First-principles data

methyl-terminated amorphous SiO2 with residual OH (2.8 Si-CH3 and 1.4 OH per nm²), a model of SiOCH, reaction [C2H3O2]* + Ru(chd)(CO)3 → [C2H3O2]Ru(chd)(CO)2* + CO (Ru(chd)(CO)3 = tricarbonyl(1,3-cyclohexadiene)ruthenium) at a full inhibitor layer of acetic acid (bound by AcOH + OH* → C2H3O2* + H2O; 0.7 per nm²), 1.45 nm² of surface per supercell by rev-vdW-DF2//r2SCAN+rVV10 (remark: not checked against measurements; one patch of a glass that a learned potential made; the slab may have a lower form) -> energy change of reaction from isolated reactants to adsorbed products 1.09 eV, reaction energy from the separated reactants to the separated products 1.20 eV
triply Si-backbonded Si dangling-bond defect with additional H close to where Si2N2O meets the (001) face of silicon, Si side of interface 2, d = 1.0 Å by HSE06 (remark: one site in one model; a lower structure may be missing; this method missed its lab check) -> energy released on trapping interstitial hydrogen from 8.4 Å inside the silicon (positive if bound, Fermi energy at the silicon valence band top) 1.83 eV, energy gained on trapping H from an interstitial site 8.4 Å deep in the Si with EF at Si midgap 2.39 eV, binding energy EB in the n-type limit (EF at the Si CBM, reference: H interstitial 8.4 Å into the Si, positive means bound) 2.18 eV
InGaZnO4 in P2/m, W on In's site next to a vacancy of Zn, Ga and Zn ordered in rows, charge +2, spin 1/2, on the In site with 6 O at a mean 2.19 Å, about C1 symmetry, nucleus: O with 1 Ga at 1.87 Å and 1 Zn at 2.00 Å, with the most spin by HSE06 (remark: not fully relaxed) -> p-projected spin magnetization within the atom's PAW sphere 0.693 electrons
a-WO3 surface (4.1 OH nm⁻²) representing the native oxide of tungsten, reaction O-H* + MoF6 → O-MoF5* + HF, 1.46 nm² supercell, gas pressure 10 Pa by transition-state theory on HSE06-D3(BJ)//r2SCAN+rVV10 (remark: r2SCAN+rVV10 missed its lab check on sticking probabilities; an upper limit; one patch of a glass that a learned potential made; with estimated vibrations) -> log10(net TOF / s⁻¹) at 150 °C, without competing reactions -5.8, log10(net TOF / s⁻¹) at 250 °C, without competing reactions -4.8, log10(net TOF / s⁻¹) at 350 °C, without competing reactions -4.1, log10(net TOF / s⁻¹) at 450 °C, without competing reactions -3.6
zinc-blende AlAs, Al-site Ru (RuAl) by HSE06 -> zero-phonon line (ZPL) for electron capture at q = +1 1.21 eV, Franck–Condon relaxation energy on electron trapping by the +1 charge state 0.23 eV, average phonon energy for electron capture in charge state +1 31 meV, lower bound on the Huang–Rhys factor S for electron capture in charge state +1 7.5, classical barrier for electron capture by multiphonon emission at a center of charge +1 1.05 eV, vertical emission energy for radiative electron capture by the +1 state 0.98 eV
interstitial H near the interface of HfO2/SiO2 on Si0.75Ge0.25(001) strained to Si, 0.4 Å into the Si0.75Ge0.25 from interface 4, the lower (001) face of Si0.75Ge0.25 against SiO2, bonded to 2 Si at charge +1, bonded to 1 Si at charge -1, Fermi level at the VBM of Si0.75Ge0.25, against H2 molecules by HISS (remark: one site in one model; its depth differs with its charge; not checked against measurements) -> E_form(q = -1) 0.67 eV
amorphous organosilicate dielectric (SiCOH) averaging 0.67 methyl groups per silicon atom (simulated as Si27C18O45H54), reaction Si-CH3 + HBr → Si-Br + CH4 of one molecule with one Si-CH3 bond, product state for one representative 1.84 Å Si–C bond, attacked Si initially coordinated by 3 O and 1 C, leaving C by 3 H and 1 Si at 110°, 112° and 112° to that bond by r2SCAN+rVV10 (remark: the glass is a bond-switching model) -> Si···Br separation of the attacked centre and the guest molecule's Br 2.20 Å
β-Si3N4 in #176, Si–H complex (Si_N–H_i), charge 0, C1 but nearly Cs symmetry, local vibrational mode: the highest of 2, mainly a stretch of Si-H by r2SCAN -> harmonic frequency shift on replacing the defect's hydrogen with deuterium -635.6 cm-1, harmonic frequency ratio r = ω(H)/ω(D) for deuterium substitution of the defect's hydrogen 1.392, ²⁸Si→³⁰Si isotope shift of the harmonic frequency for one Si atom 1.48 Å from the defect's H -2.3 cm-1
free-standing cubic (P-43m) ZrO2(111) slab with 2 cation layers, clean slab by LDA on r2SCAN+rVV10 geometries (remark: not checked against measurements; the film left that phase as it relaxed, and what it became depends on the search) -> surface excess energy per unit area relative to the parent crystal, averaged over both sides 1.316 J m-2, energy above the bulk monoclinic (P21/c) polymorph 991.2 meV per cation, unsigned vacuum potential jump ΔV_vac between opposite faces 0.00 eV
Al(CH3)2 adsorbed on Al-terminated Al3Ta(110) by rev-vdW-DF2 -> net Bader charge of the adsorbate 0.02 e, ΔWF on adsorption, 1.4 nm² per adsorbate 0.11 eV, harmonic ν_max of the adsorbate 2990 cm-1
O-vacancy defect in a-In-Ga-Zn-O of metal composition In:Ga:Zn = 1:2:1 (atomic), N = 171 atoms, sample 6 by HISS (remark: a learned potential made the glass; not checked against measurements) -> (+2/0) charge transition level below the conduction band minimum, between the most stable site of each charge state 0.26 eV
bare amorphous HfO2 surface, reaction Hf(tfac)* + Htfac(g) → Hf(tfac)2* + H* (on O) (tfac = trifluoroacetylacetonate) at a top Hf atom (originally bonded to 5 O), periodic surface cell, 1.19 nm² in area by HSE06-D3(BJ)//r2SCAN+rVV10 (remark: not checked against measurements; a state may be metastable; crowded by its periodic images; one patch of a glass that a learned potential made) -> reaction energy ΔE for taking up the ligand -1.79 eV
clean Ru(0001), reaction HfI4 → HfI3* + I* at a full inhibitor layer of ethanol (bound by EtOH → C2H5O* + ½ H2; 5.7 per nm²), 1.57 nm² of surface per supercell by optB88-vdW//r2SCAN+rVV10 (remark: not checked against measurements; a product has no bond to the surface, and might desorb; includes a rearrangement of the surface; other bonds change too; the inhibitors move aside, over an unknown barrier) -> energy change of reaction from isolated reactants to adsorbed products -3.60 eV
anatase (TiO2), C interstitial (C_i), chemical potentials referenced to the elemental phases by rev-vdW-DF2 with HSE06 band edges (remark: a lower state may be missing; not checked against measurements) -> defect formation energy E^f for a mid-gap Fermi level -1.64 eV, preferred defect charge q with the electron chemical potential at mid-gap 4 e
clean W(110), C atom (in C8H23N4Ti; bonded to 3 H and N; one of 6 alike) of reacted Ti(NMe2)4 (split into C8H23N4Ti (on W) and H (on W)), areal coverage of 0.88 per square nanometer by r2SCAN ΔSCF on r2SCAN+rVV10 geometries (remark: not checked against measurements; other products may be lower; the hole is probably overscreened in this small cell; a charge-transfer final state, so the main line may lie higher) -> XPS chemical shift of C 1s relative to carbon bonded to 3 H and N in gaseous tetrakis(dimethylamido)titanium, corrected by adding the adsorbate-free substrate's work function 0.59 eV, final-state (screening) part of the C 1s shift (relative to C bonded to 3 H and N in gaseous Ti(NMe2)4, after adding the adsorbate-free surface's work function) -1.51 eV
hydroxylated α-Al2O3(0001) slab carrying 15.3 bridging OH groups per square nanometer of surface, Zr atom (bonded to 4 N, and to O of the surface) of intact adsorbed Zr(NEtMe)4, areal coverage of 0.73 per square nanometer by r2SCAN ΔSCF on r2SCAN+rVV10 geometries (remark: not checked against measurements; less sure for a transition metal in a compound) -> core-level Zr 3d5/2 binding-energy shift (relative to Zr bonded to 4 N in gaseous Zr(NEtMe)4) -0.36 eV, initial-state part of the Zr 3d5/2 shift (relative to Zr bonded to 4 N in gaseous Zr(NEtMe)4) 0.41 eV, final-state (screening) part of the Zr 3d5/2 shift (relative to Zr bonded to 4 N in gaseous Zr(NEtMe)4) -0.77 eV
electron-induced cleavage of a free Pt(CO)2(PH3) molecule into neutral Pt(CO)(PH3), the CO⁺ fragment ion and 2 outgoing electrons by ωB97M-V//ωB97X-D3(BJ) (remark: not checked against measurements) -> thermodynamic threshold energy at 0 K 15.19 eV
bare Ru(0001) surface versus a methylated amorphous SiO2 surface used to model SiOCH, with 2.8 Si-CH3 and 1.4 OH per nm², initial uptake of bis(ethylcyclopentadienyl)ruthenium after the inhibitor trimethoxy(propyl)silane (100 Pa; a layer with a one-molecule gap in each cell wherever it stays), partial pressure of the precursor: 10 Pa by transition-state theory on rev-vdW-DF2//r2SCAN+rVV10 (no better than guessing on published processes) (remark: this method missed its lab check on sticking probabilities; first steps on ideal surfaces, not a film's selectivity; one patch of a glass that a learned potential made; the slab may have a lower form; this approach missed its lab check on selectivity; uptake on SiOCH may be too high) -> log10 of the Ru(0001)/SiOCH uptake rate ratio at 250 °C 17.8, log10 of the Ru(0001)/SiOCH uptake rate ratio at 350 °C 15.0
amorphous In-Ga-Zn-O (In:Ga:Zn = 4:1:1), O atom (neighbours Ga at 1.97 Å (which has 5 O), Zn at 2.12 Å (5 O), In at 2.19 Å (5 O), In at 2.23 Å (6 O)), pristine, quenched model 4 by LAK ΔSCF on r2SCAN geometries (remark: not checked against measurements; a learned potential made the glass) -> O 1s core-level binding energy shift relative to the O average in the defect-free film 0.11 eV
the reaction CCH2CHC* + O* → CCHCHC* + OH* on Ir(211) by RPBE//rev-vdW-DF2 (remark: not checked against measurements) -> reaction energy with each species adsorbed separately 0.09 eV
amorphous In-Ga-Zn oxide (In:Ga:Zn = 1:1:2), O atom (bonded to 2 Ga and 1 Zn; 3.73 Å from the defect) at interstitial H (charge -1; as H on metal; nearest metals Ga at 1.6 Å, Zn at 2.1 Å, Ga at 2.6 Å, Zn at 2.7 Å and Ga at 3.1 Å) by r2SCAN (remark: such values missed their lab check; a learned potential made the glass; usually not the lowest form at this charge) -> electric quadrupole coupling constant C_Q of the O-17 nucleus 5.43 MHz, asymmetry parameter η of the electric field gradient tensor 0.67
Ge–O bond cleavage in GeH2(SiH3)-OH (a cluster model of SiGe) by H3PO4 in aqueous solution, plus 3 explicit H2O, etchant conc. 1 M, proceeding associatively by ωB97M-V/C-PCM//B3LYP-D4 (remark: this method missed its lab check) -> ΔG(separated reactants → reactant complex) at 25 °C 21.5 kJ mol⁻¹, first transition-state free energy with respect to infinitely separated reactants (germanium–oxygen bond formation and hydrogen transfer, 25 °C) 50.8 kJ mol⁻¹, Gibbs energy of the addition intermediate at 25 °C measured from the isolated reactants 1.8 kJ mol⁻¹, ΔG of the product complex vs. separated reactants (25 °C) -6.5 kJ mol⁻¹
near-interfacial V_O defect containing 2 added H atoms, a-Al2O3 on a-InGaZn4O7, depth in a-Al2O3 = 1.9 Å, relative to interface 1 by HISS (remark: one site in one model; a lower structure may be missing; the passivant doesn't stay bonded at the defect; its depth differs with its charge; not checked against measurements) -> total detachment energy of 2 H to free atoms, Fermi level at the valence band edge of amorphous InGaZn4O7 10.16 eV, binding energy of 2 H relative to free atoms (positive = bound), with the Fermi level at midgap of amorphous InGaZn4O7 6.77 eV
gaseous GeCl3(OH)⁻, doublet, anion of: trichloro(hydroxy)germane by ωB97X-D3(BJ) -> zero-point energy 0.464 eV, min. harmonic vib. freq. 68 cm-1, ω_max (harmonic) 3865 cm-1